First-principles data

| crystal | functional | Hf-N bond length within the adsorbate [Å] |
|---|---|---|
| Hf(NH2)CpCl3 adsorbed on Hf/N-terminated HfN(100) | rev-vdW-DF2 | 2.20 |